Computed values

Compound, Space group, Case, Functional, Remark, Result
F diffusion along the coherent interface of Ir(111) with Ru(0001), -, "1:1 interface supercell, azimuthal rotation 0°, misfit strain of 0.5% and 0.5% taken up by Ru", PBEsol, the same calculation in r2SCAN missed its lab check; an idealized interface, ΔE_sub of F relative to the most stable F state there 0.00 eV; substitutional fluorine–iridium vacancy pair energy relative to the most stable fluorine state there 0.84 eV; E(F_i) − E(most stable F state there) 2.01 eV
the reaction CH3C(CH2)CH3* → CH3C(CH2)CH2* + H* on Al-terminated Ni2Al3(10-11), -, -, optB88-vdW//rev-vdW-DF2, not checked against measurements, reaction energy with each species adsorbed separately -0.17 eV
amorphous ternary oxide containing indium and zinc in a mole ratio of 5 to 1, -, "In atom (bonded to 5 O and 1 H; to 5 O without the defect; 1.99 Å from the defect) at interstitial H (charge -1; as H on metal; nearest metals In at 1.9 Å, In at 2.0 Å, Zn at 2.7 Å, In at 3.2 Å and In at 3.4 Å)", r2SCAN, "not checked against measurements; a learned potential made the glass; usually not the lowest form at this charge; without the cell's charged background, about 0.2 eV higher per unit of positive charge; with the core hole its sign may differ", "initial-state In 1s core-level binding energy shift relative to the In average in the defect-free film -0.11 eV; initial-state contribution to the In 1s binding energy shift, referenced to the same atom with no defect present -0.01 eV"
amorphous Ga-Zn oxide (Ga:Zn = 5:1), -, "Ga atom (bonded to 5 O; to 4 O without the defect; 2.47 Å from the defect) at an O vacancy (charge +2; the missing O was bonded to 2 Ga and 1 Zn; nearest metals Ga at 2.1 Å, Ga at 2.5 Å, Zn at 2.6 Å, Ga at 2.9 Å and Ga at 3.3 Å)", r2SCAN, "not checked against measurements; a learned potential made the glass; includes a lasting rearrangement of the glass; without the cell's charged background, about 0.2 eV higher per unit of positive charge; with the core hole its sign may differ", "initial-state Ga 1s core-level binding energy shift relative to the Ga average in the defect-free film 0.64 eV; initial-state contribution to the Ga 1s binding energy shift, referenced to the same atom with no defect present 0.49 eV"
Rh(hfac)(CO)2 adsorbed on Rh(111) precovered with 7.6 O per nm², -, "1.57 nm² cell, hfac: hexafluoroacetylacetonate", rev-vdW-DF2, "the layer rearranges into a higher form than its reference, and a lower one may exist; the layer has a lower arrangement that the search missed; the search may have missed a lower arrangement of the layer", shortest Rh(adsorbate)–Rh(surface) bond length 2.59 Å; shortest C–Rh bond length between adsorbate and surface 1.96 Å; rhodium–carbon bond length in the adsorbate 2.04 Å; longest C-O bond length in the adsorbate 1.28 Å; longest Rh-O bond length in the adsorbate 2.06 Å; longest C–C bond in the adsorbed species 1.55 Å
aluminium, "Fm3̄m, cubic", "interstitial I atom (Iᵢ), lowest-energy site, kick-out configuration with I on the Al site, I coordinated by 13 Al, host Al displaced from lattice sites, I referenced to I2 gas", PBEsol on rescaled r2SCAN geometries, "not checked against measurements; the small cell strains the interstitial, raising its energy", solution energy E_sol excluding zero-point energy 5.21 eV; ΔE_sol (with r2SCAN ZPE correction) 5.23 eV
In₂O₃ in the amorphous phase, -, "In atom (with a share of the trapped electrons; neighbours O at 2.16, 2.22, 2.27 and 2.33 Å; nearest metal In at 2.83 Å; 3.34 Å from the defect) at interstitial H (charge -1; as a hydroxyl; nearest metals In at 2.5 Å, In at 2.6 Å, In at 2.8 Å, In at 2.8 Å and In at 3.0 Å)", r2SCAN, "such values missed their lab check, which had only other elements; a learned potential made the glass; it may ionize in a larger cell; metals trap two of the electrons, and in HSE06 such forms are almost never as stable as charge +1; includes a lasting rearrangement of the glass", ¹¹⁵In nuclear quadrupole coupling constant (C_Q) -206 MHz; electric field gradient asymmetry parameter 0.35
ordered Mg₀.₂₅Zn₀.₇₅Se, "P4̄3m, cubic", "interstitial C atom (Cᵢ), alloy with an ordered atomic arrangement", HSE06, -, minimum C–Se interatomic distance in charge state +2 1.86 Å; minimum C–Se interatomic distance in charge state +1 1.92 Å; minimum C–Se interatomic distance in charge state 0 1.82 Å; minimum C–Se interatomic distance in charge state -1 1.89 Å